DFT results

platinum disulphide (PtS2), S_Pt^{0} in a sheet, 36-atom supercell by HSE06@PBE -> theoretical width of the largest electronic gap close to EF 1.538 eV, theoretical gap between the highest occupied and lowest unoccupied levels 1.538 eV
Fe3Co2Ni [No. 65], (010) surface, 5.8 Å thick layer by DFT (PBE) -> mean density of states in a window of roughly ±0.2 eV centred on EF 1.086 states/eV per atom, spin polarisation of the electronic states near the Fermi level -68.25 %, largest single-site spin moment (m_max) 2.926 μB
MgZnSe2 [No. 156], V_Zn^{0}, 36-atom supercell, referenced to the pure elements by SevenNet-0 (machine-learned potential) -> energy of formation 2.67 eV
W2TiVO8 [No. 71], neutral vanadium-on-tungsten antisite defect, 36-atom supercell by HSE06+D3(BJ)-ATM (remark: not the ground state) -> total magnetic moment per cell 9.999 μB, largest single-site spin moment (m_max) 1.602 μB
Cu2Sb-type MnAlGe [P4/nmm], (100) surface, 5.8 Å film by DFT (r2SCAN) (remark: doubtful: it includes the strain energy of another functional's geometry) -> γ_surf 1.42 J/m^2
HfNb2CN2 [No. 44] by DFT (PBEsol) -> average volume per atom 11.0 Å³/atom
FeNiP4 [No. 10], (110) surface, 10.0 Å thick layer by DFT-LDA (remark: doubtful) -> workfunction 5.32 eV
BiVSe4 [No. 10] by PBE+D3(BJ) (remark: doubtful: the cell's symmetry or starting geometry may have kept it from a lower structure) -> E_form -0.37 eV/atom
Mg3Zn2O5 [No. 12], (100) surface, 17.3 Å thick layer by DFT (r2SCAN) -> γ_surf 2.86 J/m^2
In5P2AsSb2 [No. 8], (010) surface, 4.4 Å thick layer by r²SCAN+D3(BJ)-ATM (remark: doubtful: it includes the strain energy of another functional's geometry) -> γ_surf 0.53 J/m^2
Fe2Ni3, (100) thin film, ≈7-Å-thick layer, film plane {211} in the underlying cubic frame, outermost Fe exchanged for Mn by DFT (PBEsol) -> average nearest-neighbour interatomic distance 2.411 Å, distance between the outermost atomic planes 6.266 Å, nearest-neighbour separation between a substitutional atom and the host film 2.414 Å
CaMgH4 [No. 11], (100) surface, 11.5 Å thick layer by HSE06@PBE -> theoretical bandgap energy 3.76 eV
In2AlP3 [No. 156], P_Al^{0}, 24-atom supercell, referenced to the pure elements by SCAN -> energy of formation 3.19 eV
Sc2InGaO6 [No. 146] by DFT (PBE) -> directional harmonic mean hole mass ⟨1/mh*⟩⁻¹ 1.463 mₑ
Mn2CoPd [No. 123], (110) surface, 8.3 Å thick layer by vdW-DF2 -> total magnetic moment per atom 2.28 Bohr magnetons per atom
epsilon-FeSi [P213], (001) surface, 4.4 Å film by DFT (PBEsol) (remark: doubtful) -> γ_surf 2.71 J/m^2